Computed values

Fe6Co5Ni [Cmmm], (010) surface, 11.9 Å film / r2SCAN meta-GGA / surface energy 2.56 J/m²
TiCoSi [P-62m, hexagonal] / r2SCAN meta-GGA / density of states within about 0.2 eV of the Fermi level 0.677 states/eV per atom
TaWMoN3 [R3, rhombohedral], under +0.75% of biaxial strain in the (0001) plane / DFT (PBEsol) / density of states within about 0.4 eV of the Fermi level 0.496 states/eV per atom
PbSnBr6 [R3], sheet, 2 layers / DFT-LDA (remark: doubtful) / ionization energy 6.85 eV
AlTaO4 (aluminum tantalate) [C2/m, monoclinic], (110) surface plane, 7.2 Å film / DFT (PBE) / mean distance to the nearest neighbour 1.802 Å / distance between the film's outermost nuclei 6.429 Å / shortest distance between two atoms 1.735 Å
Pb3I5Cl, two-dimensional crystal / DFT (PBEsol) (remark: doubtful) / electron affinity 3.86 eV
ordered Sr0.75Ca0.25Se [Pm-3m, cubic] / DFT (PBEsol) / longitudinal speed of sound in a polycrystal 4.424 km/s / transverse speed of sound in a polycrystal 2.605 km/s / elastic Debye temperature 280.3 K
ordered Sn0.5Si0.5O2 [Pmmm, orthorhombic] / r2SCAN meta-GGA / density 5.787 g/cm³ / mean distance to the nearest neighbour 1.874 Å / lattice constant a 2.947 Å / lattice constant b 6.348 Å / lattice constant c 6.466 Å / mean distance from Si to its 6 nearest neighbours 1.884 Å
ordered Hf0.5Zr0.5C [P4/mmm, tetragonal], (110) surface plane, 9.4 Å film / PW91 / density of states within about 0.2 eV of the Fermi level 0.167 states/eV per atom
WMoGe2Si2 [C2/m, monoclinic] / DFT (PBEsol) / density of states within about 0.2 eV of the Fermi level 0.138 states/eV per atom
ordered Mg0.75Zn0.25O [Pm-3m, cubic], Ga(Mg), 1 in 12 / B3LYP (remark: doubtful: the moment doesn't fit the electron count, so bands are partly filled on this k-mesh) / calculated widest gap near the Fermi level 3.187 eV / calculated gap between filled and empty levels 0.000 eV / net spin moment of the cell 0.750 μB / largest spin moment on one atom 0.162 μB
Au (gold), (001)-oriented film, about 12 Å thick, with In for the outermost Au / r2SCAN meta-GGA / density of states within about 0.2 eV of the Fermi level 0.424 states/eV per atom
AlNi, (110)-oriented film, about 10 Å thick, with W for the outermost Al / DFT (PBE) (remark: doubtful) / magnetic moment 0.13 μB per atom
Bi2O2Se (bismuth oxyselenide) [I4/mmm, tetragonal], Sb(Se), 1 in 5 / r2SCAN+D3(BJ) (remark: doubtful) / net spin moment of the cell 1 μB / largest spin moment on one atom 0.336 μB
InN (indium nitride) [F-43m, cubic], As(N), 1 in 16 / PET-MAD-S 1.6 (machine-learned potential) / substitution energy 0.86 eV
chalcopyrite cadmium germanium arsenide, (110) surface plane, 4.2 Å film / HSE06+D3(BJ) / calculated band gap 1.57 eV; vs experiment: bulk CdGeAs2 (I-42d): band gap 0.53 eV (0 K)
SiGe2N4 [P2_1/m, monoclinic], (010) surface plane, 7.6 Å film / WC / ionization energy 5.82 eV
Sc2CSe [R-3m] / DFT (PBE) / calculated band gap 0.00 eV
W2S5O [I4/mmm, tetragonal] / r2SCAN meta-GGA / volume 22.9 Å³ per atom
rock-salt TiC [Fm-3m], (001) surface, 17.2 Å film / DFT (PBE) / density of states within about 0.2 eV of the Fermi level 0.142 states/eV per atom
CO2 (carbon dioxide) [P3_221, trigonal], (0001) surface plane, 7.7 Å film / HSE06@PBE / electron affinity 3.05 eV
Ag3Na5O4 [I4/mmm, tetragonal], neutral V(Na) (10-fold site), 24-atom cell / AM05 / net spin moment of the cell 0.991 μB / largest spin moment on one atom 0.210 μB
As2Se3, sheet / DFT (PBEsol) / lattice constant a 4.126 Å / lattice constant b 12.01 Å / height between the outermost atoms 2.942 Å
MnIr3Si4 [R3, rhombohedral] / r2SCAN meta-GGA / magnetic moment 0.27 μB per atom